DFT results

We ran DFT (PBEsol) on the band of the Si-O stretch of O bonded to Ru and Si (mixed with the Si-O stretch of OH bonded to Si; one mode per cell) at the reacting site before the step O-H* + O-Ru(EtCp)* → (O)2Ru* + EtCpH (earlier: Ru(EtCp)(dmpd) binds at O-H and loses dmpd as Hdmpd; dmpd = 2,4-dimethylpentadienyl) on a-SiO$_{2}$ (4.1 OH/nm²) (supercell cross-section 1.5 nm²) (remark: not checked against measurements; one small patch, and a learned potential made the glass; rough, from few k-points) and found that its infrared intensity (per cell, summed over both in-plane directions) is 390 km/mol.